DFT results

| formula | space group | functional | calculated band gap [eV] |
|---|---|---|---|
| HgBe4S5 | I-4, No. 82 | HSE06 | 4.26 |
| Au2AgSn | R3m, No. 160 | rev-vdW-DF2 | 0.00 |